Computed values

TaWSe4 (Pmmn)
functional: DFT (LDA)
remark: doubtful
DOS within ~0.4 eV of E_F: 0.461 states/eV per atom